Calculations on Se on P's site next to a vacancy of In in zinc-blende InP (space group F-43m) (charge -1, spin 1/2, about Cs symmetry, nucleus: P with 3 In at 2.55 Å, with the most spin) with HSE06 (remark: the isotropic part lacks core polarization) yield a principal ³¹P hyperfine value (smallest in size) of 45.5 MHz, a principal ³¹P hyperfine value (middle in size) of 46.4 MHz and a principal ³¹P hyperfine value (largest in size) of 764 MHz. Calculations on Mg on Ga's site next to a vacancy of P in zinc-blende GaP (space group F-43m) (charge -3, spin 1/2, about Cs symmetry, nucleus: P with 4 Ga at 2.33 to 2.43 Å, 2.43 Å from the atom with the most spin, mean of 2 alike) with HSE06 (remark: the isotropic part lacks core polarization) yield a principal ³¹P hyperfine value (smallest in size) of 56.3 MHz, a principal ³¹P hyperfine value (middle in size) of 57.4 MHz and a principal ³¹P hyperfine value (largest in size) of 79.0 MHz.